Calculated properties

monoclinic gallium(III) oxide, Mn_Ga defect, at the Ga site with 6 O neighbors (average distance 2.00 Å), spin moment 4 μB in the 0 charge state and 5 μB in the -1 charge state | HSE06 + one-dimensional multiphonon theory (remark: the host also self-traps holes; from an extrapolated curve; other routes probably dominate; such values missed their lab check badly, and real capture can be far faster) | direct NMP hole capture cross section, 300 K, charge state -1 1.7e-21 cm² | direct NMP hole capture cross section, 150 K, charge state -1 1.7e-22 cm² | direct NMP hole capture cross section, 450 K, charge state -1 2.4e-20 cm² | direct multiphonon hole capture coefficient at 300 K for the defect in charge state -1 1e-14 cm³/s | activation energy of the hole capture cross section near 300 K for charge state -1 0.15 eV
monoclinic hafnia in P2₁/c, (Hᵢ + Sc_Hf) complex, total magnetic moment 1 μB for q = -1 and 0 μB for q = -2 | HSE06 + one-dimensional multiphonon theory (remark: one charge is never the lowest (negative U); the pair isn't bound at some charges; one vibration describes it poorly; from an extrapolated curve; such values missed their lab check badly, and real capture can be far faster) | direct multiphonon electron capture cross-section at 300 K, charge state -1 4.5e-19 cm² | direct multiphonon electron capture cross-section at 150 K, charge state -1 1.1e-21 cm² | direct multiphonon electron capture cross-section at 450 K, charge state -1 8.7e-18 cm² | direct multiphonon rate coefficient for electron capture at T = 300 K into the defect with initial charge q = -1 4.2e-12 cm³/s | thermal activation energy of σn near 300 K, electron capture at q = -1 0.21 eV
hexagonal gallium nitride, v_N defect, total magnetic moment 0 μB for q = +3 and 1 μB for q = +2 | DD-r²SCAN + one-dimensional multiphonon theory with HSE06 coupling (remark: one charge is never the lowest (negative U); from an extrapolated curve; other routes probably dominate; such values missed their lab check badly, and real capture can be far faster) | direct multiphonon electron capture cross-section at 300 K, charge state +3 9.1e-24 cm²
alpha-quartz silica, Nᵢ defect, total magnetic moment 1 μB for q = 0 and 0 μB for q = -1 | DD-r²SCAN + one-dimensional multiphonon theory with HSE06 coupling (remark: depends on where the coupling is taken; such values missed their lab check badly, and real capture can be far faster) | direct multiphonon electron capture cross-section at 300 K, charge state 0 9.2e-21 cm²
silicon-I, (Liᵢ + v_Si) complex, total magnetic moment 2 μB for q = -1 and 1 μB for q = -2 | HISS + one-dimensional multiphonon theory with HSE06 coupling (remark: the spin is unsure; such values missed their lab check badly, and real capture can be far faster) | direct multiphonon electron capture cross-section at 300 K, charge state -1 1.1e-16 cm²
4H-silicon carbide in P6₃mc, (v_C + Ti_Si) complex, hexagonal C site plus cubic (k) Si site, M(q = 0) = 0 μ_B, M(q = -1) = 1 μ_B | HISS + one-dimensional multiphonon theory with HSE06 coupling (remark: the spin is unsure; a lower electronic state was found; from an extrapolated curve; such values missed their lab check badly, and real capture can be far faster) | direct multiphonon electron capture cross-section at 300 K, charge state 0 7.5e-21 cm²
InGaZnO4 in P2/m, N on O's site, with its cations ordered, on the O site with 3 In + 1 Zn neighbours at a mean 2.12 Å, net spin 0 μB at charge +5 and 1 μB at charge +4 | HISS + one-dimensional multiphonon theory with HSE06 coupling (remark: it has rearranged away from the named sites; an unsure charge correction; from an extrapolated curve; other routes probably dominate; depends on where the coupling is taken; such values missed their lab check badly, and real capture can be far faster) | direct multiphonon electron capture cross-section at 300 K, charge state +5 2.9e-19 cm²
cubic yttria, v_O defect, total magnetic moment 1 μB for q = +1 and 0 μB for q = 0 | HSE06 + one-dimensional multiphonon theory (remark: other routes probably dominate; such values missed their lab check badly, and real capture can be far faster) | direct multiphonon electron capture cross-section at 300 K, charge state +1 9.4e-15 cm² | direct multiphonon electron capture cross-section at 150 K, charge state +1 8.9e-15 cm² | direct multiphonon electron capture cross-section at 450 K, charge state +1 1.3e-14 cm² | direct multiphonon rate coefficient for electron capture at T = 300 K into the defect with initial charge q = +1 1.5e-07 cm³/s | thermal activation energy of σn near 300 K, electron capture at q = +1 0.02 eV
monoclinic ZrO2 in P21/c, interstitial H, net spin 0 μB at charge +1 and 1 μB at charge 0 | HISS + one-dimensional multiphonon theory with HSE06 coupling (remark: one charge is never the lowest (negative U); from an extrapolated curve; near or past the s-wave limit, so it only shows fast capture; such values missed their lab check badly, and real capture can be far faster) | direct multiphonon electron capture cross-section at 300 K, charge state +1 1.3e-13 cm²
alpha-aluminum oxide in R3̄c, Oᵢ defect, total magnetic moment 1 μB for q = -1 and 0 μB for q = -2 | r²SCAN + one-dimensional multiphonon theory with HSE06 coupling (remark: one charge is never the lowest (negative U); the carrier changes its orbital on the way; other routes probably dominate; depends on where the coupling is taken; such values missed their lab check badly, and real capture can be far faster) | direct multiphonon electron capture cross-section at 300 K, charge state -1 1.1e-21 cm²
beta-Si3N4 in P63/m, vacancy of N next to a vacancy of Si, on the N site with 3 Si neighbours at a mean 1.74 Å, net spin 0 μB at charge -1 and 1 μB at charge -2, in a metastable form at charge -2 | HSE06 + one-dimensional multiphonon theory (remark: a lower electronic state was found; one charge is never the lowest (negative U); one vibration describes it poorly; near or past the s-wave limit, so it only shows fast capture; such values missed their lab check badly, and real capture can be far faster) | direct NMP hole capture cross section, 300 K, charge state -2 1.1e-13 cm² | direct NMP hole capture cross section, 150 K, charge state -2 2e-13 cm² | direct NMP hole capture cross section, 450 K, charge state -2 8.1e-14 cm² | direct multiphonon hole capture coefficient at 300 K for the defect in charge state -2 1.3e-06 cm³/s | activation energy of the hole capture cross section near 300 K for charge state -2 -0.02 eV
periclase (magnesium oxide), S_O defect, total magnetic moment 0 μB for q = +2 and 1 μB for q = +1 | HISS + one-dimensional multiphonon theory with HSE06 coupling (remark: a lower electronic state was found; one vibration describes it poorly; other routes probably dominate; such values missed their lab check badly, and real capture can be far faster) | direct multiphonon electron capture cross-section at 300 K, charge state +2 1.8e-22 cm²
zinc-blende SiGe in F-43m, Y on Si's site, an ordered alloy, net spin 0 μB at charge +1 and 1 μB at charge 0 | DD-r²SCAN + one-dimensional multiphonon theory with HSE06 coupling (remark: a lower electronic state was found; one vibration describes it poorly; the carrier changes its orbital on the way; such values missed their lab check badly, and real capture can be far faster) | direct NMP hole capture cross section, 300 K, charge state 0 8.1e-16 cm²
hexagonal lanthana in P3̄m1, v_O defect, O site with La coordination number 4 and average bond distance 2.39 Å, supercell moment 0 μB for charge +2, 1 μB for charge +1, metastable atomic arrangement for charge +1 | DD-r²SCAN + one-dimensional multiphonon theory with HSE06 coupling (remark: from an extrapolated curve; other routes probably dominate; such values missed their lab check badly, and real capture can be far faster) | direct multiphonon electron capture cross-section at 300 K, charge state +2 8.5e-18 cm²
bixbyite In2O3 in Ia-3, Fe on In's site, on the In site with 6 O neighbours at a mean 2.18 Å, net spin 3 μB at charge +2 and 4 μB at charge +1, in a metastable form at charge +1 | HISS + one-dimensional multiphonon theory with HSE06 coupling (remark: a lower electronic state was found; the host also self-traps holes; the repulsion is overstated; such values missed their lab check badly, and real capture can be far faster) | direct NMP hole capture cross section, 300 K, charge state +1 2.8e-21 cm²